DFT results

compound & symmetry & case & theory & density of states N(E) averaged over approximately E$_F$ ± 0.4 eV [states/eV per atom] \\
\hline
BiNbTe4 & P21/m & at 2 GPa & revTPSS & 0.605 \\